Calculated properties

Compound  System  Theory  Remark  Surface reaction energy ΔE, each adsorbate in its own cell [eV]
reaction cyclo[C(CHC)CCCHCH]* → cyclo[CCCCHCH]* + CHC* on Ru(10-15) precovered with 8.9 O per nm²  1.35 nm² cell  optB88-vdW//rev-vdW-DF2  not checked against measurements; the layer rearranges into a higher form than its reference, and a lower one may exist; the search may have missed a lower arrangement of the layer  0.74